Simulation summary

hybrid DFT (HSE06) gives NaCl-type indium(III) arsenide (-1.5% uniaxial strain along [110]) a near-Fermi-level density of states (DOS, window half-width ≈ 0.2 eV) of 0.477 states/eV per atom, a mean magnitude of the group velocity on the Fermi surface of 8.878 10⁵ m/s, a total energy per atom referenced to zero strain of 1.329 meV/atom and an axial stress under uniaxial loading (tensile positive) of -1.207 GPa.